Computed values

PBEsol ΔSCF on r2SCAN+rVV10 geometries run on distorted form of the adsorbate-free c-TaN(100) surface, surface Ta atom (bonded to 5 N, and to F of the adsorbate; 0.5 Å below the adsorbate-free surface's top heavy atom) beside reacted HF (split into F (on Ta) and H (on Ta)), θ = 0.65 nm⁻² (remark: its lab check passed, but had no case like this; the thin slab distorts; the surface is metastable, as it has a lower form; the slab is probably too thin, so it may be 0.4 eV off; other products may be lower) finished: core-level Ta 4f7/2 binding-energy shift (relative to the substrate's own line) = 0.22 eV
r2SCAN ΔSCF on r2SCAN+rVV10 geometries run on silanol-terminated SiO₂ (α-cristobalite, (101) face) with 4.9 single ≡Si–OH sites per nm², Ta atom (in C2H5Cl3Ta; bonded to C and 3 Cl, and to 2 O of the surface) of the adsorbed product of the step O-TaCl4* + BEt3 → O-TaEtCl3* + BEt2Cl (earlier: TaCl5 binds at O-H and loses Cl as HCl), θ = 0.61 nm⁻² (remark: not checked against measurements; the product may have lower forms; less sure for a transition metal in a compound) finished: core-level Ta 4f7/2 binding-energy shift (relative to Ta bonded to 5 Cl in gaseous TaCl5) = -1.16 eV, initial-state part of the Ta 4f7/2 shift (relative to Ta bonded to 5 Cl in gaseous TaCl5) = -0.50 eV, final-state (screening) part of the Ta 4f7/2 shift (relative to Ta bonded to 5 Cl in gaseous TaCl5) = -0.66 eV